DFT results

Compound, Symmetry, System, Method, Remark, Result
TaNb3O8, "Immm, orthorhombic", "(001) facet, 3.5 Å film", optPBE-vdW, -, density of states within about 0.2 eV of the Fermi level 0.662 states/eV per atom
Co2Cu2Al, "I4/mmm, tetragonal", "(101) facet, 8.2 Å film", HISS, "doubtful: the cells may be in different spin or electronic states, so their differences needn't come from the stated change", magnetic moment 0.7 μB per atom
Ca2Pd3NiAs4, "P-4m2, tetragonal", "neutral antisite nickel on the arsenic sublattice (Ni_As) (site 2 of 3), 30-atom cell, from the pure elements", DFT-LDA, doubtful: it includes the strain energy of another functional's geometry, formation energy 1.1 eV
Sr3IrN3, "P63/m, hexagonal", -, DFT-LDA, doubtful: it includes the strain energy of another functional's geometry, formation energy -1.0 eV per atom
Ta2AgAl3, "P63/mmc, hexagonal", -, SevenNet-0 (machine-learned potential), -, elastic constant C44 26.30 GPa; Poisson's ratio (Hill average) 0.356; longitudinal speed of sound in a polycrystal 4.569 km/s; transverse speed of sound in a polycrystal 2.160 km/s; elastic Debye temperature 286.1 K
Ag2Cu3Al, "P2/m, monoclinic", "(110) facet, 9.4 Å film", DFT-LDA, doubtful: it includes the strain energy of another functional's geometry, surface energy 1.4 J/m²
Sc5SbTe4, "I4/m, tetragonal", "neutral vacancy on the tellurium sublattice (V_Te), 30-atom cell", DFT-LDA, -, density of states within about 0.4 eV of the Fermi level 0.693 states/eV per atom
Ca2Cu3Al, "P63/mmc, hexagonal", -, GGA-PBEsol, -, density of states within about 0.4 eV of the Fermi level 0.489 states/eV per atom; highest zone-centre vibration of the computed cell 265.9 cm⁻¹
TiCu2Ag2Al, "Amm2, orthorhombic", -, HSE, doubtful: it includes the strain energy of another functional's geometry, formation energy -0.1 eV per atom
GaAl3N2P2, "Cm, monoclinic", "sulfur at the nitrogen position (S_N) (next to 3 Al and 1 Ga), 1 in 8", r²SCAN, -, substitution energy 0.3 eV
L12 zirconium trialuminide, "Pm-3m, cubic", "neutral vacancy on the zirconium sublattice (V_Zr), 32-atom cell", r²SCAN, -, density of states within about 0.4 eV of the Fermi level 0.316 states/eV per atom
Ta2WMoSe8, "P3m1, trigonal", "vanadium at the tantalum position (site 2 of 2), 1 in 6", MACE-MPA-0 (machine-learned potential), doubtful: it includes the strain energy of another functional's geometry, substitution energy 0.3 eV